Compound, Space group, Functional, Formation energy [eV/atom]
LiAgCuTaTe4, #16, HSE, -0.52
RhNi3, #139, GGA-PBEsol, 0.03